{"formula": "α-cristobalite SiO2(101) with 4.9 single silanols per nm²", "case": "reaction O-Fe(C5H5)* + HCOOH → O-Fe(O2CH)* + CpH (co-reactant's ligand exchange; following O-H* + FeCp2 → O-Fe(C5H5)* + CpH; the grafted Fe is bonded to one O and one OH of the surface), 1.63 nm² cell", "xc": "rev-vdW-DF2//r2SCAN+rVV10", "remark": "not checked against measurements", "adsorption energy prior to reaction, negative for binding [eV]": -0.72, "energy change on going from the separated reactants to the separated products [eV]": -0.14, "reaction energy from separated reactants to adsorbed products, before desorption [eV]": -0.87, "desorption energy of the gaseous product [eV]": 0.73}